Calculated properties

When InAsO4 (space group I-4) is calculated with MACE-MPA-0 (machine-learned potential), the C44 is 16.08 GPa, the Poisson's ratio (Voigt–Reuss–Hill average) is 0.277, the polycrystalline P-wave velocity is 3.375 km s⁻¹, the v_t (polycrystal) is 1.876 km s⁻¹ and the Debye temperature (elastic) is 227.4 K.
We ran PET-OMat-S (machine-learned potential) on In4Ga2N5As (space group P3m1) and found that its C44 is 34.76 GPa, its Poisson's ratio (Voigt–Reuss–Hill average) is 0.335, its empirically estimated Vickers hardness is 5.720 GPa, its polycrystalline P-wave velocity is 4.916 km s⁻¹, its v_t (polycrystal) is 2.447 km s⁻¹ and its Debye temperature (elastic) is 322.7 K.
We ran PET-OMAD-S (machine-learned potential) on Hg4STe3 (space group R3m) and found that its C44 is 9.88 GPa, its Poisson's ratio (Voigt–Reuss–Hill average) is 0.377, its polycrystalline P-wave velocity is 2.714 km s⁻¹, its v_t (polycrystal) is 1.207 km s⁻¹ and its Debye temperature (elastic) is 127.4 K.
When Ti4Fe (space group I4/m) is calculated with MACE-MPA-0 (machine-learned potential), the C44 is 35.73 GPa, the Poisson's ratio (Voigt–Reuss–Hill average) is 0.376, the polycrystalline P-wave velocity is 5.781 km s⁻¹, the v_t (polycrystal) is 2.576 km s⁻¹ and the Debye temperature (elastic) is 348.7 K.
When Mo4Ag (space group I4/m) is calculated with DFT (PBEsol), the C44 is 84.13 GPa, the polarization-averaged intraband plasma energy is 4.630 eV, the intraband plasma frequency ω_p (E ∥ ab) is 4.418 eV, the c-axis Drude plasma frequency is 5.026 eV, the direction-averaged resistivity scaling figure of merit (ρ_0λ) is 9.573 10⁻¹⁶ Ω m² and the ab-plane ρ × λ is 10.57 10⁻¹⁶ Ω m².
When CdZn4O5 (space group R3m) is calculated with DFT (PBEsol), the C44 is 23.76 GPa, the Poisson's ratio (Voigt–Reuss–Hill average) is 0.388, the polycrystalline P-wave velocity is 5.402 km s⁻¹, the v_t (polycrystal) is 2.308 km s⁻¹ and the Debye temperature (elastic) is 334.4 K.
When FeCu4In (space group F-43m) is calculated with r2SCAN meta-GGA (remark: not the ground state), the C44 is 49.89 GPa, the largest local spin magnetic moment μ_spin is 3.289 μ_B, the Poisson's ratio (Voigt–Reuss–Hill average) is 0.346, the polycrystalline P-wave velocity is 4.686 km s⁻¹, the v_t (polycrystal) is 2.274 km s⁻¹ and the Debye temperature (elastic) is 319.7 K.
When In4AlAs5 (space group I-4) is calculated with MACE-MPA-0 (machine-learned potential), the C44 is 33.87 GPa, the Poisson's ratio (Voigt–Reuss–Hill average) is 0.320, the empirically estimated Vickers hardness is 3.504 GPa, the polycrystalline P-wave velocity is 4.168 km s⁻¹, the v_t (polycrystal) is 2.143 km s⁻¹ and the Debye temperature (elastic) is 234.5 K.
When CrNb (space group Pm-3m) is calculated with DFT (PBEsol), the C44 is 42.58 GPa, the Poisson's ratio (Voigt–Reuss–Hill average) is 0.365, the polycrystalline P-wave velocity is 6.078 km s⁻¹, the v_t (polycrystal) is 2.805 km s⁻¹ and the Debye temperature (elastic) is 387.2 K.
We ran PET-OMat-S (machine-learned potential) on MgCu2In (space group P4/mmm) and found that its C44 is 46.96 GPa, its Poisson's ratio (Voigt–Reuss–Hill average) is 0.319, its polycrystalline P-wave velocity is 4.183 km s⁻¹, its v_t (polycrystal) is 2.158 km s⁻¹ and its Debye temperature (elastic) is 284.3 K.
When cesium tantalate (space group R-3) is calculated with MACE-MPA-0 (machine-learned potential), the C44 is 17.34 GPa, the Poisson's ratio (Voigt–Reuss–Hill average) is 0.260, the polycrystalline P-wave velocity is 3.701 km s⁻¹, the v_t (polycrystal) is 2.108 km s⁻¹ and the Debye temperature (elastic) is 259.8 K.
We ran SevenNet-0 (machine-learned potential) on HfZr2Ni (space group P4/mmm) and found that its C44 is 6.25 GPa, its Poisson's ratio (Voigt–Reuss–Hill average) is 0.450, its polycrystalline P-wave velocity is 3.808 km s⁻¹, its v_t (polycrystal) is 1.149 km s⁻¹ and its Debye temperature (elastic) is 143.6 K.
We ran PET-MAD-S 1.6 (machine-learned potential) on TaZr2Si3C6 (space group P3m1) and found that its C44 is 7.53 GPa and its Poisson's ratio (Voigt–Reuss–Hill average) is 0.382.
When powellite (calcium molybdate) is calculated with r2SCAN meta-GGA, the C44 is 37.69 GPa, the Poisson's ratio (Voigt–Reuss–Hill average) is 0.291, the polycrystalline P-wave velocity is 5.735 km s⁻¹, the v_t (polycrystal) is 3.111 km s⁻¹ and the Debye temperature (elastic) is 439.4 K. In experiments on it, the C44 is 36.9 GPa (tetragonal 4/m, single crystal), the Poisson's ratio is 0.29, the longitudinal speed of sound is 5.601 km/s (tetragonal, single crystal, 298 K, Hill average of single-crystal constants, adiabatic, ultrasonic pulse), the transverse speed of sound is 3.066 km/s (tetragonal, single crystal, 298 K, Hill average of single-crystal constants, adiabatic, ultrasonic pulse) and the Debye temperature is 432.8 K (298 K, from elastic constants, Hill average from single-crystal elastic constants, ultrasonic pulse).
We ran PET-MAD-S 1.6 (machine-learned potential) on CaCuSi3 (space group I4mm) and found that its C44 is 53.97 GPa, its Poisson's ratio (Voigt–Reuss–Hill average) is 0.309, its polycrystalline P-wave velocity is 6.076 km s⁻¹, its v_t (polycrystal) is 3.192 km s⁻¹ and its Debye temperature (elastic) is 415.1 K.
We ran SevenNet-l3i5 (machine-learned potential) on Mg3HgO4 (space group P4/mmm) and found that its C44 is 52.25 GPa, its Poisson's ratio (Voigt–Reuss–Hill average) is 0.329, its polycrystalline P-wave velocity is 5.867 km s⁻¹, its v_t (polycrystal) is 2.961 km s⁻¹ and its Debye temperature (elastic) is 438.7 K.
When In7P2As3Sb2 (space group R3m) is calculated with PET-OMat-S (machine-learned potential), the C44 is 19.71 GPa, the Poisson's ratio (Voigt–Reuss–Hill average) is 0.288, the empirically estimated Vickers hardness is 3.375 GPa, the polycrystalline P-wave velocity is 3.811 km s⁻¹, the v_t (polycrystal) is 2.080 km s⁻¹ and the Debye temperature (elastic) is 220.7 K.
We ran PET-OMAD-S (machine-learned potential) on MgBeSi2As4 (space group I-4) and found that its C44 is 48.37 GPa, its Poisson's ratio (Voigt–Reuss–Hill average) is 0.273, its polycrystalline P-wave velocity is 5.533 km s⁻¹, its v_t (polycrystal) is 3.091 km s⁻¹ and its Debye temperature (elastic) is 371.0 K.
We ran DFT (PBEsol) on HgZn3S2Te2 (space group P3m1) and found that its C44 is 16.51 GPa, its Poisson's ratio (Voigt–Reuss–Hill average) is 0.336, its polycrystalline P-wave velocity is 3.695 km s⁻¹, its v_t (polycrystal) is 1.837 km s⁻¹ and its Debye temperature (elastic) is 210.3 K.
When CuGa3Sb2Te2 (space group P-4m2) is calculated with PET-OMAD-S (machine-learned potential), the C44 is 33.12 GPa, the Poisson's ratio (Voigt–Reuss–Hill average) is 0.292, the polycrystalline P-wave velocity is 3.810 km s⁻¹, the v_t (polycrystal) is 2.063 km s⁻¹ and the Debye temperature (elastic) is 226.5 K.
We ran PET-MAD-S 1.6 (machine-learned potential) on CaLa2GeN (space group P4/mmm) and found that its C44 is 47.10 GPa, its Poisson's ratio (Voigt–Reuss–Hill average) is 0.256, its polycrystalline P-wave velocity is 4.865 km s⁻¹, its v_t (polycrystal) is 2.787 km s⁻¹ and its Debye temperature (elastic) is 319.2 K.
We ran DFT-LDA on Al2CF2 (space group P-3m1) (remark: doubtful: the cell is unstable against strain in DFT) and found that its C44 is 20.89 GPa, its Poisson's ratio (Voigt–Reuss–Hill average) is 0.355, its polycrystalline P-wave velocity is 5.773 km s⁻¹, its v_t (polycrystal) is 2.740 km s⁻¹ and its Debye temperature (elastic) is 424.6 K.
When chalcopyrite silver aluminium selenide is calculated with r2SCAN meta-GGA, the C44 is 21.44 GPa, the Poisson's ratio (Voigt–Reuss–Hill average) is 0.365, the polycrystalline P-wave velocity is 4.102 km s⁻¹, the v_t (polycrystal) is 1.893 km s⁻¹ and the Debye temperature (elastic) is 218.4 K.
When BaPt3Ga2 (space group P6/mmm) is calculated with DFT (PBEsol), the C44 is 53.53 GPa, the polarization-averaged intraband plasma energy is 5.398 eV, the intraband plasma frequency ω_p (E ∥ ab) is 3.269 eV, the c-axis Drude plasma frequency is 8.127 eV, the direction-averaged resistivity scaling figure of merit (ρ_0λ) is 15.29 10⁻¹⁶ Ω m² and the ab-plane ρ × λ is 30.63 10⁻¹⁶ Ω m².